Computed values

According to r2SCAN with HSE06 band edges, a v_Cd center in Cd₄OS₃ (Pmn2₁) (4b (0.23 0.68 0.0), allowed μi giving the lowest defect E_form) has a formation energy at the VBM for charge state +4 of 0.73 eV, a formation energy at the VBM for charge state +3 of 0.99 eV, a formation energy at the VBM for charge state +2 of 1.48 eV, a formation energy at the VBM for charge state 0 of 3.46 eV, a formation energy at the VBM for charge state -1 of 4.70 eV and a formation energy at the VBM for charge state -2 of 5.72 eV.

At the r2SCAN with HSE06 band edges level, a Li_Cd center in mercury cadmium oxide (HgCdO₂) (C2/m) (at the chemical potentials of the host's decomposition phases) (remark: further charges may be stable; The perfect crystal gains by a distortion that a defect or a carrier set off in another calculation, so it is probably unstable at 0 K, and these numbers are for the undistorted form) shows a formation energy at the VBM for charge state -1 of 2.57 eV.

At the r2SCAN level, the (112) facet of lithium gadolinium chloride (LiGdCl₄) (I4₁/a) (Cl-terminated, with 2 Cl beneath) shows an occupied surface-state energy referenced to the valence band top of 0.30 eV and a mean tensile surface stress (τ11 + τ22)/2 of 1.0 N/m.

At the r2SCAN with HSE06 band edges level, a v_As center in CdSiAsP (I2₁2₁2₁) (under the most favorable growth conditions for the defect) (remark: further charges may be stable) shows a formation energy at the VBM for charge state +3 of 1.58 eV, a formation energy at the VBM for charge state +2 of 1.66 eV, a formation energy at the VBM for charge state +1 of 1.71 eV, a formation energy at the VBM for charge state 0 of 2.25 eV, a formation energy at the VBM for charge state -1 of 3.11 eV and a formation energy at the VBM for charge state -2 of 5.02 eV.

According to r2SCAN+rVV10 with HSE06 band edges, O on Sb's site in RbSb2 (C2/m) (site 4i at 0.43 0 0.18, in the growth that favours it most) has a formation energy at the VBM for charge state +1 of 1.76 eV, a formation energy at the VBM for charge state 0 of 1.68 eV and a formation energy at the VBM for charge state -1 of 1.76 eV.

At the HSE06 level, a Seᵢ center in Cd₂SeS (P4̄m2) shows a (2+/1+) charge transition level above the VBM of 0.30 eV, a (2+/1+) charge transition level below the CBM of 1.46 eV, a (1+/0) charge transition level above the VBM of 0.50 eV and a (1+/0) charge transition level below the CBM of 1.26 eV.

According to r2SCAN with HSE06 band edges, a Te_I center in DyBi₂O₄I (P4/mmm) has a no. of unpaired electrons for defect charge +1 of 0.00, a no. of unpaired electrons for defect charge 0 of 1 and a no. of unpaired electrons for defect charge -1 of 0.00.

According to r2SCAN+rVV10 with HSE06 band edges, a v_H center in CsOH·3H₂O (P2₁/c) (site multiplicity 4, Wyckoff letter e, coordinates 0.35 0.66 0.41) has a (3+/2+) charge transition level above the VBM of 0.86 eV, a (3+/2+) charge transition level below the CBM of 5.65 eV, a (2+/1+) charge transition level above the VBM of 1.87 eV, a (2+/1+) charge transition level below the CBM of 4.64 eV, a (1+/1-) charge transition level above the VBM of 2.25 eV and a (1+/1-) charge transition level below the CBM of 4.26 eV.